Calculated properties

Q: What does PBEsol+SOC give for CoIr3 in Pm-3m?
A: The density of states within about 0.2 eV of the Fermi level is 1.372 states/eV per atom.

Q: What does PBEsol+DMFT give for RuTa2N in P-6m2?
A: The largest lasting moment of a d shell in the paramagnet is 0.126 μB, the largest instantaneous moment of a d shell is 1.550 μB and the mass enhancement of the quasiparticles is 1.059.

Q: What does GFN1-xTB (tight binding) give for SnGe in Pmna (+1% uniaxial strain along [010])?
A: The energy relative to the unstrained cell is 0.349 meV/atom and the uniaxial stress, positive in tension is 0.617 GPa.

Q: What does DFT-r2SCAN give for Rb2PoI6 in I4/m?
A: The volume is 46.1 Å³/atom.

Q: What does GFN1-xTB (tight binding) give for Ga2InP3 in I-4m2 (pressurized to 4 GPa)?
A: The lowest optical phonon at the zone centre (negative if imaginary) is 60.58 cm⁻¹.

Q: What does SevenNet-0 (machine-learned potential) give for Lu4Sr3O9 in R3 (remark: without LO-TO splitting)?
A: The top optical phonon is 644 cm-1.

Task: estimate the DFT-r2SCAN result for In5Ga2Sb3As4 in R3m (-3.6% uniaxial strain along [0001]).
Answer: lattice constant a 4.412 Å, lattice constant c 72.45 Å, density 5.623 g/cm³, mean distance to the nearest neighbour 2.609 Å, shortest distance from In to its first shell of neighbours 2.597 Å and longest distance from In to its first shell of neighbours 2.779 Å

Task: estimate the DFT-r2SCAN result for VMg2O3 in C2/m.
Answer: bulk modulus 175 GPa